{"formula": "MnSnS4", "sg": "P2/m", "case": "2D form, 3 monolayers", "xc": "rVV10", "net magnetization [Bohr magnetons per atom]": 0.48}
{"formula": "ordered Si0.5Sn0.5", "sg": "C2", "case": "Sb atom occupying a Sn lattice site (site 3 of 5), 1/15 substitution", "xc": "r2SCAN meta-GGA", "length of lattice vector a [Å]": 6.030, "unit-cell edge length b [Å]": 29.96, "cell parameter along the c axis [Å]": 4.253, "average distance from the impurity site to the 4 nearest atoms [Å]": 2.733, "relative variation of the volume per atom [%]": 0.300}
{"formula": "Mg4La2AuAg(110) surface", "sg": "Amm2", "case": "6.0 Å thick", "xc": "PET-OMAD-S (machine-learned potential)", "surface energy [J/m²]": 0.95}
{"formula": "Hf2CoNi3Si4", "sg": "P-4m2", "case": "Bi atom occupying a Si lattice site (next to 2 Co, 2 Ni and 1 Si), 25% Bi-doped", "xc": "PBEsol+DMFT", "highest long-lived on-site d-electron moment in the paramagnetic (PM) phase [μ_B]": 0.327, "maximum equal-time d-shell moment [μ_B]": 1.386}
{"formula": "In5GaAs6", "sg": "P3m1", "case": "neutral In vacancy (site 1 of 5), 36-site supercell, all Δμ = 0 relative to the elemental phases", "xc": "r2SCAN meta-GGA", "remark": "doubtful", "formation energy [eV]": 3.73}
{"formula": "PbZrO3", "sg": "R-3c", "xc": "HSE06 hybrid DFT", "length of lattice vector a [Å]": 5.850, "cell parameter along the c axis [Å]": 14.24, "mass per unit volume [g/cm³]": 8.177, "average nearest-neighbor distance ⟨d_NN⟩ [Å]": 2.188, "mean bond length at the Zr site for 6-fold coordination [Å]": 2.097, "lab value": "PbZrO3 (Pbam): density = 8.3 g/cm³"}
{"formula": "Sc3ZnAl3Ge2(10-10) surface", "sg": "P-62m", "case": "17.6 Å thick", "xc": "v2-sregTM", "workfunction [eV]": 3.44}
{"formula": "TiNiAl2(11-20) surface", "sg": "P3m1", "case": "7.0 Å thick", "xc": "EAM (force field)", "surface energy [J/m²]": 1.27}
{"formula": "2H-tantalum disulfide", "xc": "vdW-DF3-opt1", "DOS within ~0.4 eV of E_F [states/eV per atom]": 0.655}
{"formula": "Ba4SbTe2Br", "sg": "I4/mmm", "xc": "GGA-PBEsol", "bulk modulus K [GPa]": 29}
{"formula": "BaSnS3", "sg": "Pnma", "case": "(010) surface, 5.9 Å film", "xc": "HSEsol", "EA [eV]": 3.41}
{"formula": "NbSe2IBr", "sg": "P-1", "case": "2D form, 1 monolayer", "xc": "MACE-MPA-0+D3(BJ) (machine-learned potential)", "cleavage energy [J/m²]": 0.43}
{"formula": "Ti5NbC3", "sg": "C2/m", "case": "Hf atom occupying a Ti lattice site (site 2 of 4), 1/20 substitution", "xc": "r2SCAN meta-GGA", "substitution energy E_sub [eV]": 0.24}
{"formula": "CaPbCu2As2F2", "sg": "Imma", "xc": "r2SCAN+SOC", "remark": "doubtful: it includes the strain energy of another functional's geometry", "ΔH_mix relative to CaCuAsF (P4/nmm) and PbCuAsF (P4/nmm) [meV per atom]": -4.593}
{"formula": "Ti3Te", "sg": "Pm-3m", "case": "(111) surface, 9.4 Å film", "xc": "r2SCAN meta-GGA", "DOS within ~0.2 eV of E_F [states/eV per atom]": 1.085}
{"formula": "LiVF4", "sg": "Cmmm", "case": "neutral F interstitial, 24-atom cell", "xc": "optPBE-vdW", "DOS within ~0.4 eV of E_F [states/eV per atom]": 0.328, "electron spin polarization in an energy window around E_F [%]": 99.98, "total magnetization of the cell [μ_B]": 7, "largest single-site spin moment (m_max) [μ_B]": 1.686}
{"formula": "germanium diselenide", "sg": "Fdd2", "case": "Re atom occupying a Ge lattice site (site 1 of 2), 1/12 substitution", "xc": "r2SCAN+rVV10", "remark": "doubtful: it includes the strain energy of another functional's geometry", "substitution energy E_sub [eV]": 1.33}
{"formula": "FrRb2Br3(10-10) surface", "sg": "P-3m1", "case": "12.8 Å thick", "xc": "SG4", "EA [eV]": 1.72}
{"formula": "SnGeBi2Se5", "sg": "Cm", "xc": "rSCAN", "remark": "doubtful", "reciprocal of the direction-averaged inverse hole effective mass [m₀]": 0.371}
{"formula": "InBiSe2(10-10) surface", "sg": "R-3m", "case": "11.0 Å thick", "xc": "TASK", "E_vac − E_VBM [eV]": 4.16}
{"formula": "TiPtO4(100) surface", "sg": "I4_1md", "case": "9.7 Å thick", "xc": "HSE12+SOC", "remark": "doubtful: the k-points may have missed a band edge, or a crossing of bands", "EA [eV]": 7.15}
{"formula": "Hg7Se2Te5", "sg": "P1", "case": "vanadium atom occupying a Hg lattice site (site 5 of 7), 1/14 substitution", "xc": "r2SCAN meta-GGA", "remark": "doubtful: the moment doesn't fit the electron count, so bands are partly filled on this k-mesh", "theoretical occupied-unoccupied gap [eV]": 0.000}
{"formula": "Ga6P5As", "sg": "C2", "xc": "QSGW", "theoretical band gap E_g [eV]": 2.08}
{"formula": "Y8As3Te4Se", "sg": "R-3m", "case": "neutral Te interstitial, 32-atom cell", "xc": "GGA-PBEsol", "DOS within ~0.4 eV of E_F [states/eV per atom]": 0.327}